Q: What does r²SCAN give for Mn3FeB4 (Pm, no. 6)?
A: The ΔH_f is -0.44 eV per atom.

Task: estimate the HSE06 result for Li2HgSnSeTe3 (Cm, no. 8).
Answer: ΔH_f -0.64 eV per atom